[r2SCAN+rVV10] CuAl2-type FeGe₂, Na on the Ge site (NaGe), site fraction 1/16: electronic density of states near the Fermi level (within about 0.4 eV) = 0.423 states/eV per atom, near-EF spin polarization = -13.46 %, total spin magnetic moment of the cell = 14.09 μ_B, maximum local spin moment = 2.209 μ_B
[PBEsol+D3(BJ)] alpha-cristobalite GeO2 (P41212), (100) surface, 12.5 Å film (remark: doubtful: it includes the strain energy of another functional's geometry): surface energy = 0.50 J/m^2
[PBEsol] HfNbTi3C5 (I4mm), neutral Ti vacancy (site 2 of 3), 50-atom cell, from the pure elements (remark: doubtful: the cell's symmetry or starting geometry may have kept it from a lower structure): defect formation energy = 8.83 eV
[PBEsol] Ta₂Pd₁₈InGa₃ (I4/mmm, no. 139): electronic density of states near the Fermi level (within about 0.4 eV) = 0.457 states/eV per atom, mixing energy relative to TaPd₉Ga₂ and TaPd₉In₂ in the I4/mmm structure = 3.906 meV per atom
[PBEsol] TiFeSi (P-62m), neutral Si-on-Ti antisite, 27-atom cell, from the pure elements: defect formation energy = 1.94 eV
[LDA] TiPt₄Se₅Te₅ (P3m1, no. 156): electronic density of states near the Fermi level (within about 0.4 eV) = 0.432 states/eV per atom, maximum local spin moment = 0.001 μ_B
[PBEsol0] K2Ag2TiSe4 (C222), Ca substituting for K, 1 in 8: theoretical largest gap near EF = 1.301 eV, theoretical energy of the lowest unoccupied state relative to the highest occupied state = 1.034 eV, total spin magnetic moment of the cell = 1 μ_B, maximum local spin moment = 0.412 μ_B
[r2SCAN] CrB-type TaB: electronic density of states near the Fermi level (within about 0.4 eV) = 0.199 states/eV per atom
[SOGGA] MgAgCl₃ (R3̄, no. 148), (112̄0) surface, 9.7 Å thick: theoretical Eg (direct) = 2.752 eV
[PBEsol] Nb₄Rh₅As₅ (C2, no. 5), Pt on the Rh site (PtRh) (7-fold site), site fraction 1/10: theoretical largest gap near EF = 0.785 eV, theoretical energy of the lowest unoccupied state relative to the highest occupied state = 0.000 eV
[r2SCAN] K₂Pd₃Se₄ (Fmmm, no. 69), (1 1 0) surface, 5.5 Å thick: ⟨dNN⟩ = 2.625 Å, distance between the top and bottom atomic planes of the slab = 4.846 Å, shortest nearest-neighbor distance = 2.368 Å
[optPBE-vdW] Pt₂PdZn₄ (I4/mmm, no. 139), Ag on the Zn site (AgZn), site fraction 1/16: electronic density of states near the Fermi level (within about 0.4 eV) = 0.286 states/eV per atom
[PBEsol] CaZn2GaAl (I-4m2): lowest zone-center optical phonon frequency (negative if imaginary) = 105.7 cm^-1
[HSEsol] Rh₂Cu₅ (C2/c, no. 15), (1 1 0) surface, 8.3 Å thick: WF = 4.78 eV
[r2SCAN] ScPtAg (P4/nmm, no. 129), (0 0 1) surface, 8.7 Å thick: surface energy = 1.47 J/m^2
[LDA] Au₁₂AgZn₃ (P4/mmm, no. 123), neutral Au vacancy (VAu) (site 2 of 5), 32-atom simulation cell: electronic density of states near the Fermi level (within about 0.4 eV) = 0.280 states/eV per atom
[r2SCAN] CsGdMnSe₃ (Cmcm, no. 63), neutral Se vacancy (VSe) (next to 2 Mn), 36-atom simulation cell (remark: not the ground state; doubtful): total spin magnetic moment of the cell = 70.5 μ_B, maximum local spin moment = 6.797 μ_B
[HSE06] Mg₂Y (I4₁/amd, no. 141), (0 0 1) surface, 13.8 Å thick: theoretical band gap Eg = 0.00 eV
[PBEsol] Cu₂TeCl₆, free-standing 2D crystal: VBM depth below vacuum = 5.99 eV
[r2SCAN] MgCu₆Zn₆ (P6/mmm, no. 191), (101̄1) surface, 11.4 Å thick (remark: doubtful): electronic density of states near the Fermi level (within about 0.2 eV) = 0.314 states/eV per atom
[r2SCAN+rVV10] In₃Se₂S₂ (C2/m, no. 12), (1 1 0) surface, 11.1 Å thick: surface energy = 0.61 J/m^2
[PBEsol] SnSi3C (R3m), (11-20) surface, 5.5 Å film: electronic density of states near the Fermi level (within about 0.2 eV) = 0.251 states/eV per atom
[SG4] Fr₂KYBr₆ (Fm3̄m, no. 225), (1 1 0) surface, 8.2 Å thick: VBM depth below vacuum = 6.04 eV
[HISS] W₂RuNi, (100)-oriented film, ~8 Å thick ({110} of the parent tetragonal lattice), outermost Ni replaced by Rh: WF = 4.82 eV